First-principles data

NaSr3Gd(PO4)3F (space group P-3), at 600 K by DFT (r2SCAN) => κ_L,a 0.96 W/m·K, b-axis lattice thermal conductivity 0.96 W/m·K, lattice part of the thermal conductivity along c 1.0 W/m·K
Mg4ZnO5 (space group C2/m) by DFT (r2SCAN) => O a-axis RMS displacement at 298 K 0.065 Å, O rms displacement from equilibrium along b, ⟨u_b²⟩^(1/2), at 298 K 0.065 Å, rms thermal displacement of O atoms parallel to c at 298 K 0.065 Å